DFT results

[DFT-r2SCAN] monolayer NbOCl2 in the NbOI2 structure, at +2% strain along the metal-oxygen chain axis with the other axis held, relaxed from a polar start (remark: the same calculation in r2SCAN+rVV10 missed its lab check): polar displacement of the metals along the metal-oxygen chain axis = 0.194 Å